Within LDA, tetragonal PbGe [I-4m2] (lattice parameters set to SnGe values) is found to have a near-Fermi-level density of states (DOS, window half-width ≈ 0.2 eV) of 0.413 states/eV per atom and a ⟨vF⟩ of 13.14 10⁵ m/s.